Simulation summary

rock-salt SnTe [Fm-3m], +2% uniaxial strain along [110] | HISS+SOC | calculated energy band gap 0.00 eV; vs expt.: unstrained SnTe (NaCl type, Fm-3m): band gap 0.3 eV